| formula | case | method | ¹⁷O principal hyperfine coupling constant (smallest in magnitude) [MHz] | ¹⁷O principal hyperfine coupling constant (middle by magnitude) [MHz] | ¹⁷O A-tensor eigenvalue of largest magnitude [MHz] | core-polarisation term of the isotropic ¹⁷O HFCC [MHz] |
|---|---|---|---|---|---|---|
| baddeleyite-type HfO$_{2}$ | defect pair of S substituting for O and Zr substituting for Hf, charge -1, spin 1/2, on the O site with 3 Hf at a mean 2.08 Å, about C1 symmetry, nucleus: O with 3 Hf at 2.13 to 2.25 Å and 1 Zr at 2.18 Å, 2.18 Å from the atom with the most spin | HSE06 hybrid DFT | 6.10 | 8.65 | -11.2 | 2.86 |